Computed values

bare InP(110), etch step *InCl + HCl(g) → *InCl-Cl + H (on 1 P), where Cl is shared with In (HCl splitting its H-Cl bond; once the site has reacted with 1 HCl), 1.47 nm² cell | r2SCAN+rVV10 (remark: not checked against measurements; a higher saddle may lie on the way; the saddle covers only a later part of the step) | activation barrier relative to the initial state: 0.77 eV | transition-state energy relative to the separated reactants: -0.75 eV
a single Cu adatom on Ag(111) under 1.5% of biaxial compression | transition-state theory on RPBE with r2SCAN+rVV10's prefactor (remark: not checked against measurements; only a scale, as the barrier is under 3 kT) | hopping rate per path in the easiest direction at 25 °C: 1.4e+11 s⁻¹ | hopping rate per path in the easiest direction at 100 °C: 2.4e+11 s⁻¹ | hopping rate per path in the easiest direction at 250 °C: 4.4e+11 s⁻¹ | hopping rate per path in the easiest direction at 400 °C: 6.2e+11 s⁻¹
amorphous InGaZnO4 with 6.9 OH per nm², band of the Ga-O stretch of O bonded to Ga and Si (mixed with the Si-O stretch of O bonded to Ga and Si; one mode per cell) at the reacting site after the step O-H* + SiH3(NiPr2) → O-SiH3* + HNiPr2, 1.2 nm² cell | PBEsol (remark: not checked against measurements; one small patch, and a learned potential made the glass; the product may have lower forms) | IIR per cell (E ⊥ surface): 3.0 km/mol
ordered Ga0.125Al0.875N (Cm, No. 8), Ir_Al, ordered alloy, 4b site with 4 N nearest neighbors at an average distance of 1.89 Å, chemical potentials set to those of the pure elements | HSE06 (remark: a hybrid suits this metal reservoir poorly; not checked against measurements) | formation energy at the VBM for charge state -2: 15.03 eV | formation energy at the VBM for charge state -3: 19.96 eV